## Al7BN8 (space group Cm), Ag on Al's site, an ordered alloy, on the 4b site with 4 N neighbours at a mean 1.90 Å
HSE results
nearest-neighbour distance dNN of Ag (neighbour: N), charge -1: 2.12 angstrom
magnitude of the Ag displacement from its lattice site for defect charge -1: 0.25 angstrom
nearest-neighbour distance dNN of Ag (neighbour: N), charge -2: 2.18 angstrom
magnitude of the Ag displacement from its lattice site for defect charge -2: 0.25 angstrom